Calculated properties

* Nb3V2N5 (Amm2), (010) surface, 21.4 Å film: PBEsol average nearest-neighbor distance 2.111 Å, height difference between the highest and lowest nuclei in the film 19.86 Å, minimum nearest-neighbour distance 2.034 Å